Q: What does r2SCAN give for 3C-SiC (F-43m) with S on 3.12% of the C sites (1.5×10²¹ cm⁻³) (periodic array of neutral dopants, at the undoped r2SCAN lattice, site symmetry -43m) (remark: not checked against measurements)?
A: The mean radius R1 of the first coordination shell of S is 2.186 Å, the displacement Δr of S relative to the host lattice site is 0.00 Å and the mean bond distance between the atom to be replaced and its first neighbours in the perfect host crystal is 1.887 Å.

Q: What does r2SCAN give for BAs (F-43m) with 3.12% of the As atoms replaced by S (1.1×10²¹ cm⁻³) (periodic dopant array, charge state q = 0, cell fixed to the undoped r2SCAN lattice, local symmetry -43m) (remark: not checked against measurements)?
A: The mean radius R1 of the first coordination shell of S is 2.036 Å, the displacement Δr of S relative to the host lattice site is 0.00 Å and the mean bond distance between the atom to be replaced and its first neighbours in the perfect host crystal is 2.072 Å.

Q: What does r2SCAN give for AlP (F-43m) with S on 3.12% of the P sites (7.6×10²⁰ cm⁻³) (periodic array of neutral dopants, at the undoped r2SCAN lattice, site symmetry -43m) (remark: not checked against measurements)?
A: The mean radius R1 of the first coordination shell of S is 2.442 Å, the displacement Δr of S relative to the host lattice site is 0.00 Å and the mean bond distance between the atom to be replaced and its first neighbours in the perfect host crystal is 2.372 Å.